Ru substituting for Cu in Cu2ZnSnSe4 [I-42m] (1 in 8) was studied in DFT-PBEsol (remark: doubtful: the moment doesn't fit the electron count, so bands are partly filled on this k-mesh), where its M_tot per cell equals 1.889 μ_B and its highest spin magnetic moment among all atomic sites equals 0.982 μ_B.